Zn₃GeS₂Se₂ (Cmmm, #65) | PBEsol | average volume per atom: 18 Å^3/atom
SrY3Mg4 (P4/mmm) | PBEsol+U | average volume per atom: 28 Å^3/atom
Co₄SrBaO₈ (P3̄, #147) | OFR2 | largest local magnetic moment (spin contribution): 2.187 μB
Sn₃NiEu (I4mm, #107) | PBEsol | largest local magnetic moment (spin contribution): 6.565 μB
CuBaSO (Pmmm, #47), +0.75% uniaxial strain parallel to [001] | HSE03+SOC | computed band-gap energy: 0.0 eV
Ag₂KCs₃Sb₂ (Pm, #6) | PBEsol | transverse sound velocity v_t of the polycrystalline aggregate: 1.168 km/s | Debye temperature Θ_D from the average sound velocity: 115.3 K
Mo2GaC (R-3m) | HSE12s | computed band-gap energy: 0.0 eV [lab value: Mo2GaC (MAX phase): band gap = 0 eV (a metal, no gap)]
SnPb₃MgTe₅ (R3̄m, #166), R3m configuration, 14% heteroatomic pairs | GAM (remark: doubtful: it includes the strain energy of another functional's geometry) | E_form: -0.2 eV per atom
cadmium tin arsenide (Cm, #8) | MS-B86bl | DOS within ~0.2 eV of E_F: 0.163 states/eV per atom | mean Fermi velocity ⟨v_F⟩: 3.552 10⁵ m/s
Pd4AuNiSn4 (Pm) | LDA (remark: doubtful: it includes the strain energy of another functional's geometry) | E_form: -0.4 eV per atom
As₂NbTe₃ (P3̄m1, #164) | r2SCAN+rVV10 | E_form: 0.2 eV per atom
In₃Pt₁₂Fe (P4/mmm, #123) | PBEsol | E_form: -0.3 eV per atom